Simulation summary

r2SCAN+rVV10 predicts that an N atom (bonded to 2 C, and to Ti of the surface) of intact adsorbed pyridine on clean anatase TiO2(101) surface (at a coverage of 0.86/nm²) has an interatomic distance between bonded N and C atoms of 1.34 Å, a N–Ti bond length to the surface of 2.27 Å and a height along the surface normal, measured from the adsorbate-free slab's topmost heavy atom of 1.5 Å. r2SCAN+rVV10 predicts that an N atom (in C8H20N3W; bonded to C and W; one of 2 alike) of the adsorbed product of the step N-W(NtBu)2(NMe2)* + NH3 → N-W(NtBu)2(NH2)* + HNMe2 (earlier: W(NtBu)2(NMe2)2 binds at N-H and loses NMe2 as HNMe2) on β-Si3N4(0001) surface with 6.0 NH2 and 6.0 NH groups per nm² (at a coverage of 0.67/nm²) (remark: the product may have lower forms) has an interatomic distance between bonded N and C atoms of 1.45 Å, an interatomic distance between bonded N and W atoms of 1.78 Å and a height along the surface normal, measured from the adsorbate-free slab's topmost heavy atom of 2.4 Å. r2SCAN+rVV10 gives an N atom (in C6H18N3Ti; bonded to 2 C and Ti, and to Y of the surface; one of 2 alike) of the adsorbed product of the step O-H* + Ti(NMe2)4 → O-Ti(NMe2)3* + HNMe2 on hydroxylated cubic bixbyite Y2O3(111) (3.1 bridging OH/nm²) (at a coverage of 0.52/nm²) (remark: the product may have lower forms) an interatomic distance between bonded N and C atoms of 1.47 Å, an interatomic distance between bonded N and Ti atoms of 1.99 Å, a N–Y bond length to the surface of 2.68 Å and a height along the surface normal, measured from the adsorbate-free slab's topmost heavy atom of 1.3 Å. r2SCAN+rVV10 predicts that an N atom (bonded to 2 C and Si, and to Hf of the surface) of intact adsorbed SiH3(NMe2) on amorphous HfO2 with 6.7 OH per nm² (coverage 0.84 per nm²) (remark: one small patch, and a learned potential made the glass) has an interatomic distance between bonded N and C atoms of 1.48 Å, an interatomic distance between bonded N and Si atoms of 1.79 Å, a N–Hf bond length to the surface of 2.59 Å and a height along the surface normal, measured from the adsorbate-free slab's topmost heavy atom of -1.0 Å. r2SCAN+rVV10 gives an N atom (in C8H19N2Ta; bonded to C and Ta) of the adsorbed product of the step O-H* + O-Ta(NtBu)(NEt2)2* → (O)2Ta(NtBu)(NEt2)* + HNEt2 (earlier: Ta(NtBu)(NEt2)3 binds at O-H and loses NEt2 as HNEt2) on amorphous Ta2O5 with 4.7 OH per nm² (coverage 0.79 per nm²) (remark: one small patch, and a learned potential made the glass; the surface is metastable, as it has a lower form; the product may have lower forms) an interatomic distance between bonded N and C atoms of 1.44 Å, an interatomic distance between bonded N and Ta atoms of 1.76 Å and a height along the surface normal, measured from the adsorbate-free slab's topmost heavy atom of 0.7 Å.